Calculated properties

Task: estimate the LAK result for tin monophosphide in No. 107 (crystal structure from r2SCAN).
Answer: average Fermi velocity 14.3 ×10⁵ m/s

Task: estimate the HSE06 result for CaRhIn4 in No. 51 (relaxed using the r2SCAN functional, b the shortest axis and a the longest).
Answer: average Fermi velocity 9.21 ×10⁵ m/s